compound, symmetry, system, functional, result
rhombohedral TiBaO3, "R3m, rhombohedral", "temperature: 300, bands: hse06, carriers: holes, doping: 19", "AMSET (r2SCAN's bands fitted to HSE06's, with spin-orbit coupling)", Fröhlich scattering rate for holes in the pristine material at 300 K 63.1 per ps
Ra2PbB2O6, "C2/m, monoclinic", "temperature: 300, carriers: holes, doping: 19", r2SCAN, Fröhlich scattering rate for holes in the pristine material at 300 K 313.1 per ps; deformation potential constant for holes 1.6 eV; electronic relative permittivity εel provided to AMSET 3.7; total (electronic + ionic) dielectric constant passed to AMSET 18.6; ħω_po 39 meV; longitudinal modulus CL as entered in AMSET 116 GPa